Computed values

| Compound | System | Theory | Remark | Sample-to-sample standard deviation of the sum of the lowest formation energy and the long-range migration barrier, charge state +2 [eV] |
|---|---|---|---|---|
| oxygen vacancy (V_O) in amorphous indium gallium zinc oxide with In:Ga:Zn = 5:1:3 | E_F = E_CBM, μ = ½E(O₂) | HISS | a learned potential made the glass; not checked against measurements | 0.29 |